CsHoMnCl₆ [P312, trigonal] by r2SCAN+U+rVV10 (remark: 4f levels left out) => ΔE_hull 41 meV per atom, calculated density 3.15 g/cm3, net magnetisation without the 4f contribution 5 μB per formula unit
Pd₉Ga₂Sb [P4/mmm, tetragonal] by r²SCAN => formation energy from the elements -0.44 eV per atom